{"compound": "Ca2Pd2Ge(010)", "space_group": "C2/c", "system": "11.2 Å thin film", "method": "r²SCAN+SOC", "remark": "doubtful: it includes the strain energy of another functional's geometry", "E_surf [J/m²]": 1.05}
{"compound": "KGdTe4", "space_group": "P4/nbm", "system": "(100) surface, 10.1 Å film", "method": "DFT-r2SCAN", "E_surf [J/m²]": 0.41}